Computed values

r2SCAN+rVV10 run on wurtzite-type Ga0.67Sc0.33N(0001) capacitor with N-terminated TaN(111) electrodes at zero bias, 8 cation planes thick, ordered alloy with zigzag chains of the rarer cation, rock-salt TaN strained to fit the film, abrupt single-domain model, at the interface that the polarization points toward (remark: not checked against measurements; the electrode is strained by up to 6.5%; an electrode reconstructed) finished: area-normalised count of contacts from film gallium to electrode tantalum = 3.5 per nm², minimum Ga(film)–Ta(electrode) interatomic distance d_min = 3.40 Å, average Ga–Ta contact length (Ga in the film, Ta in the electrode) = 3.40 Å, area-normalised count of contacts from film scandium to electrode tantalum = 10.6 per nm², minimum Sc(film)–Ta(electrode) interatomic distance d_min = 3.47 Å, average Sc–Ta contact length (Sc in the film, Ta in the electrode) = 3.64 Å